{"formula": "Al2NP", "sg": "P-6m2", "xc": "rVV10", "formation energy [eV per atom]": -0.1}
{"formula": "ordered W0.25Mo0.75Te2", "sg": "P-6m2, hexagonal", "xc": "rSCAN", "remark": "doubtful: it includes the strain energy of another functional's geometry", "formation energy [eV per atom]": -0.3}
{"formula": "ZrRuCoSi2", "sg": "I-4m2", "xc": "PET-OMat-S (machine-learned potential)", "formation energy [eV per atom]": -0.8}
{"formula": "L10 MnGa", "sg": "P4/mmm, tetragonal", "xc": "r2SCAN+rVV10", "formation energy [eV per atom]": -0.2}
{"formula": "In2SbI", "sg": "P-6m2", "xc": "PET-OMAD-S (machine-learned potential)", "remark": "doubtful: it includes the strain energy of another functional's geometry", "formation energy [eV per atom]": 0.0}
{"formula": "ZrSiGeO6", "sg": "P2, monoclinic", "xc": "TPSS", "remark": "doubtful: it includes the strain energy of another functional's geometry", "formation energy [eV per atom]": -2.5}
{"formula": "GaAlAsSb", "sg": "Pm, monoclinic", "xc": "PET-OMat-S (machine-learned potential)", "formation energy [eV per atom]": -0.3}
{"formula": "HfPd4AuZn2", "sg": "R-3m, rhombohedral", "xc": "SevenNet-l3i5 (machine-learned potential)", "formation energy [eV per atom]": -0.6}
{"formula": "KLaSn2O6", "sg": "P4/mmm, tetragonal", "xc": "LAK", "remark": "doubtful: it includes the strain energy of another functional's geometry", "formation energy [eV per atom]": -2.5}
{"formula": "SnGe7Si4", "sg": "Cm", "xc": "PBE", "formation energy [eV per atom]": 0.1}
{"formula": "GdY2N3", "sg": "P-3m1, trigonal", "xc": "PBEsol", "formation energy [eV per atom]": -1.8}
{"formula": "IrNiGe", "sg": "Amm2, orthorhombic", "xc": "PBE", "formation energy [eV per atom]": -0.1}
{"formula": "K2CoPtF6", "sg": "P4/mmm, tetragonal", "xc": "WC", "formation energy [eV per atom]": -1.9}
{"formula": "Pt3Zn3Al2", "sg": "R3m, rhombohedral", "xc": "PET-OMAD-S (machine-learned potential)", "formation energy [eV per atom]": -0.5}
{"formula": "Sc2InN3", "sg": "Immm, orthorhombic", "xc": "PBE", "formation energy [eV per atom]": -1.1}
{"formula": "Ta3Nb3C2As4", "sg": "P-3m1", "xc": "MACE-MPA-0 (machine-learned potential)", "formation energy [eV per atom]": -0.3}
{"formula": "PdPt2Te3", "sg": "Cmc21, orthorhombic", "xc": "PBE", "remark": "doubtful", "formation energy [eV per atom]": -0.2}
{"formula": "Sn2SiGe3", "sg": "Cm", "xc": "MS2", "remark": "doubtful: it includes the strain energy of another functional's geometry", "formation energy [eV per atom]": 0.1}
{"formula": "ordered Sn0.125Ge0.875", "sg": "P3m1, trigonal", "xc": "PET-MAD-S 1.6 (machine-learned potential)", "formation energy [eV per atom]": 0.0}
{"formula": "InGe2SbS5", "case": "2D sheet", "xc": "PET-MAD-S 1.6 (machine-learned potential)", "formation energy [eV per atom]": -0.4}
{"formula": "Sb4Ga3BN8", "sg": "Pm, monoclinic", "xc": "PET-OMat-S (machine-learned potential)", "formation energy [eV per atom]": 0.2}
{"formula": "MgSn5O6", "sg": "P4mm, tetragonal", "xc": "rSCAN", "remark": "doubtful: it includes the strain energy of another functional's geometry", "formation energy [eV per atom]": -1.6}
{"formula": "InGaAlSb3", "sg": "Imm2, orthorhombic", "xc": "LDA", "formation energy [eV per atom]": -0.1}
{"formula": "Hf2TiSiO8", "sg": "Cmm2, orthorhombic", "xc": "MACE-MPA-0 (machine-learned potential)", "formation energy [eV per atom]": -3.3}
{"formula": "NbMoSe3Te", "sg": "P3m1, trigonal", "xc": "optB88-vdW", "formation energy [eV per atom]": -0.6}
{"formula": "Ba4Sn3PbO12", "sg": "Im-3m, cubic", "xc": "SevenNet-0 (machine-learned potential)", "formation energy [eV per atom]": -2.1}
{"formula": "NiMo2", "sg": "Fm-3m, cubic", "xc": "PBEsol", "formation energy [eV per atom]": 0.7}
{"formula": "InAuO", "sg": "P4/mmm, tetragonal", "xc": "SevenNet-0 (machine-learned potential)", "remark": "doubtful: it relaxed to a cell whose proportions differ from the given one's by over 8%", "formation energy [eV per atom]": -0.1}
{"formula": "NbAl2", "sg": "Fm-3m", "xc": "AM05", "formation energy [eV per atom]": 0.6}
{"formula": "Mg4Cl5F3", "sg": "P-43m, cubic", "xc": "PBEsol", "formation energy [eV per atom]": -2.1}
{"formula": "PdNiGe", "sg": "P4/nmm", "xc": "SCAN", "formation energy [eV per atom]": -0.5}
{"formula": "SnPb3S4", "sg": "Cmmm, orthorhombic", "xc": "r²SCAN", "remark": "doubtful: it includes the strain energy of another functional's geometry", "formation energy [eV per atom]": -0.6}